DFT results

InGa3AlP5 (R3m), (11-20) surface, 7.8 Å film by HSE06 => CBM depth below vacuum 3.84 eV
CrOBr, sheet by r2SCAN => CBM depth below vacuum 4.62 eV
CuAsS, (001) film, about 11 Å thick, with Li for the outermost As by r2SCAN => CBM depth below vacuum 4.25 eV
ordered Cd$_{0.8}$Hg$_{0.2}$Te (Imm2), (100) slab, 4.6 Å film by PBEsol => CBM depth below vacuum 3.50 eV
GaZnPS (R3m), (11$\bar{2}$0) slab, 3.8 Å film by HSE06@PBE => CBM depth below vacuum 3.01 eV
scandium aluminate (C2/m), (001) slab, 6.4 Å film by LDA => CBM depth below vacuum 2.92 eV
B2O3 (R-3c), sheet, 3 layers by HSE06@PBE => CBM depth below vacuum 1.79 eV
barium tetrafluorostannate (P4/nmm), isolated sheet, 1 layer by PBE+D3(BJ) => CBM depth below vacuum 1.42 eV
lead selenide, slab model of the (110) surface, about 9 Å thick, with Sn for the outermost Pb by LAK => CBM depth below vacuum 3.82 eV
MgCdSTe (P3m1), (11$\bar{2}$0) slab, 6.5 Å film by HSE06@PBE => CBM depth below vacuum 3.45 eV
Hf3TiS8 (P-3m1), sheet, 1 layer by LDA => CBM depth below vacuum 5.79 eV
MoWS$_3$Se (Cm), isolated sheet, 2 layers by r2SCAN+D3(BJ) (remark: doubtful) => CBM depth below vacuum 4.65 eV
ordered Cd$_{0.5}$Hg$_{0.5}$S (R3m), (11$\bar{2}$0) slab, 4.2 Å film by PBE => CBM depth below vacuum 4.19 eV
LaNbO4 (I41/a), (001) surface, 11.5 Å film by PBE => CBM depth below vacuum 2.94 eV
boron nitride (P$\bar{6}$m2), isolated sheet, 4 layers by LDA (remark: doubtful) => CBM depth below vacuum 1.94 eV [measured: BN (cubic, F-43m): electron affinity -0.3 eV]
rutile titanium dioxide (P4$_2$/mnm), (001) slab, 7.4 Å film by r2SCAN => CBM depth below vacuum 4.02 eV [measured: TiO2 (rutile, P42/mnm): electron affinity 3.9 eV (approximate)]
Mg2CdZnO4 (R3m), (11-20) surface, 4.7 Å film by HSE06 => CBM depth below vacuum 3.75 eV
BiSb$_3$S$_3$Te$_3$ (Cm), isolated sheet, 2 layers by PBE+D3(BJ) (remark: doubtful) => CBM depth below vacuum 4.08 eV
monteponite (cadmium oxide), (001) slab, 14.1 Å film by r2SCAN+D3(BJ) => CBM depth below vacuum 4.76 eV
Ti2SnN3Br (P4/mmm), (110) surface, 4.3 Å film by PBEsol => CBM depth below vacuum 4.90 eV
BiSbSeTe2 (P2/m), sheet, 2 layers by HSE06 => CBM depth below vacuum 4.37 eV
6H-cadmium iodide (P$\bar{3}$m1), isolated sheet, 1 layer by HSE06+D3(BJ) => CBM depth below vacuum 3.52 eV
Si$_2$CO$_2$ (I$\bar{4}$m2), isolated sheet, 2 layers by PBE+D3(BJ) => CBM depth below vacuum 4.43 eV
GeSiO$_3$ (R$\bar{3}$), isolated sheet, 2 layers by HSE06@PBE => CBM depth below vacuum 1.91 eV
Al$_3$BP$_4$ (Cm), (010) slab, 9.3 Å film by PBE+D3(BJ) => CBM depth below vacuum 3.87 eV
CsKBr2 (P-3m1), (11-20) surface, 9.4 Å film by vdW-DF2 => CBM depth below vacuum 1.70 eV
AlGaO$_3$, isolated sheet by PBEsol (remark: doubtful) => CBM depth below vacuum 6.96 eV
Pb$_6$S$_5$Se (C2/m), (100) slab, 12.8 Å film by HSE06 => CBM depth below vacuum 3.24 eV
zinc-blende iron mononitride (F$\bar{4}$3m), (110) slab, 5.9 Å film by PBEsol (remark: doubtful) => CBM depth below vacuum 5.14 eV
cadmium telluride, (110) slab, 9.1 Å film by LDA => CBM depth below vacuum 4.04 eV [measured: CdTe (F-43m): electron affinity 4.28 eV (p-type)]
SnTiSr$_2$O$_6$ (I4/m), (100) slab, 5.6 Å film by PBEsol => CBM depth below vacuum 2.38 eV
ordered Ge$_{0.5}$Si$_{0.5}$O$_2$ (Cmmm), (100) slab, 9.2 Å film by WC => CBM depth below vacuum 5.63 eV